Formula, Space group, Case, Method, Remark, Result, experiment
Si7C, #215, "arsenic incorporated on the carbon sublattice (As_C), 1 out of 4", GGA-PBE, doubtful, density of states within about 0.4 eV of the Fermi energy 0.113 states/eV per atom, -
Nb4C4N, #8, -, GGA-PBEsol, -, average volume per atom 11.7 Å^3/atom, -
layered perovskite Sr2VO4, -, "(001) surface plane, 19.1-Å-thick slab", GGA-PBEsol, -, net magnetic moment μ 0.11 μ_B/atom, -
SnGeSSe, #26, -, rev-vdW-DF2, -, directional harmonic mean hole mass ⟨1/mh*⟩⁻¹ 0.346 m_e, -
Pt3Pd2, #12, "nickel incorporated on the palladium sublattice (Ni_Pd), 1 out of 12", GGA-PBE, -, net spin magnetisation per cell 2.395 Bohr magnetons; largest on-site spin moment 0.778 Bohr magnetons, -
Bi2Sb4Te9, P1, "Br substituting for Te (site 3 of 9), 1 in 18", r2SCAN+D3(BJ), doubtful, unit-cell parameter b 10.60 angstrom; lattice parameter c 11.44 angstrom, -
GaInO3, #148, "(0001) surface plane, 18.8-Å-thick slab", GGA-PBE, -, calculated Eg (direct) 1.715 eV, "bulk GaInO3 (β-Ga2O3 type, C2/m): band gap 3.3 eV (approximate)"
InGa5P2As4, P3m1, "neutral Ga vacancy (site 2 of 5), 36-atom cell", GGA-PBEsol, doubtful, net spin magnetisation per cell 0.060 Bohr magnetons; largest on-site spin moment 0.008 Bohr magnetons, -
Zn5S2Se2Te, #160, -, MACE-MPA-0 (machine-learned potential), -, average volume per atom 23.4 Å^3/atom, -
chalcopyrite CuGaSe2, -, "(110) surface plane, 8.0-Å-thick slab", GGA-PBE, -, specific surface energy 0.33 J m-2, -
Mg2Zn, #15, -, LDA, -, calculated band gap 0.00 eV, -
Mg2CdO3, #12, "(100) surface plane, 19.8-Å-thick slab", GGA-PBEsol, -, calculated Eg (direct) 2.051 eV, -